Calculated properties

gaseous SeH(OEt), name: ethoxohydridoselenium by binary-encounter-Bethe (BEB) theory on G0W0 levels//ωB97X-D3(BJ) (remark: this method missed its lab check) -> maximum total ionisation cross section by electron impact 12.2 Å²
gaseous MnCp(OH), name: (cyclopentadienyl)(hydroxo)manganese by binary-encounter-Bethe (BEB) theory on G0W0 levels//ωB97X-D3(BJ) (remark: not checked against measurements) -> maximum total ionisation cross section by electron impact 17.6 Å², electron energy E$_{max}$ at peak ionization cross section 80 eV
gaseous Ti(NMe2)2(OH)2, name: bis(dimethylamido)dihydroxotitanium by binary-encounter-Bethe (BEB) theory on G0W0 levels//ωB97X-D3(BJ) (remark: not checked against measurements) -> maximum total ionisation cross section by electron impact 25.7 Å², electron energy E$_{max}$ at peak ionization cross section 78 eV
gaseous AlBr3(C2H4), name: tribromo(ethylene)aluminium by binary-encounter-Bethe (BEB) theory on Hartree-Fock orbitals with an ωB97M-V threshold (remark: this method missed its lab check) -> maximum total ionisation cross section by electron impact 19.0 Å²
gaseous P2H4, name: diphosphane by binary-encounter-Bethe (BEB) theory on G0W0 levels//ωB97X-D3(BJ) (remark: this method missed its lab check) -> maximum total ionisation cross section by electron impact 9.49 Å²
gaseous GaMe(OMe)2, name: dimethoxo(methyl)gallium by binary-encounter-Bethe (BEB) theory on Hartree-Fock orbitals with an ωB97M-V threshold (remark: this method missed its lab check) -> maximum total ionisation cross section by electron impact 14.2 Å²
gaseous SnH2(NMe2), name: (dimethylamido)dihydridotin by binary-encounter-Bethe (BEB) theory on G0W0 levels//ωB97X-D3(BJ) (remark: this method missed its lab check) -> maximum total ionisation cross section by electron impact 14.0 Å²
gaseous Mo(CO)5(py), name: pentacarbonyl(pyridine)molybdenum by binary-encounter-Bethe (BEB) theory on Hartree-Fock orbitals with an ωB97M-V threshold (remark: not checked against measurements; its ionization threshold is unsure) -> maximum total ionisation cross section by electron impact 29.6 Å², electron energy E$_{max}$ at peak ionization cross section 86 eV
gaseous InCl2(OPh), name: dichloro(phenoxo)indium by binary-encounter-Bethe (BEB) theory on G0W0 levels//ωB97X-D3(BJ) (remark: this method missed its lab check) -> maximum total ionisation cross section by electron impact 25.8 Å²
gaseous SiF4(NH3), name: amminetetrafluorosilicon by binary-encounter-Bethe (BEB) theory on Hartree-Fock orbitals with an ωB97M-V threshold (remark: this method missed its lab check; its ionization threshold is unsure) -> maximum total ionisation cross section by electron impact 8.43 Å²
gaseous dmp, name: 3-dimethylaminopropyl radical by binary-encounter-Bethe (BEB) theory on G0W0 levels//ωB97X-D3(BJ) (remark: this method missed its lab check) -> maximum total ionisation cross section by electron impact 17.3 Å²
gaseous SbMe2(SMe), name: (methanethiolato)dimethylantimony by binary-encounter-Bethe (BEB) theory on G0W0 levels//ωB97X-D3(BJ) (remark: this method missed its lab check) -> maximum total ionisation cross section by electron impact 19.2 Å²
gaseous SnCl2(OH), name: dichloro(hydroxo)tin by binary-encounter-Bethe (BEB) theory on G0W0 levels//ωB97X-D3(BJ) (remark: this method missed its lab check) -> maximum total ionisation cross section by electron impact 12.4 Å²
gaseous AuCl(PH3), name: chloro(phosphine)gold by binary-encounter-Bethe (BEB) theory on G0W0 levels//ωB97X-D3(BJ) (remark: not checked against measurements) -> maximum total ionisation cross section by electron impact 15.2 Å², electron energy E$_{max}$ at peak ionization cross section 68 eV
gaseous BCl2(NEt2), name: dichloro(diethylamino)borane by binary-encounter-Bethe (BEB) theory on G0W0 levels//ωB97X-D3(BJ) (remark: this method missed its lab check) -> maximum total ionisation cross section by electron impact 22.2 Å²
gaseous AlF3(py), name: trifluoro(pyridine)aluminium by binary-encounter-Bethe (BEB) theory on G0W0 levels//ωB97X-D3(BJ) (remark: this method missed its lab check) -> maximum total ionisation cross section by electron impact 17.5 Å²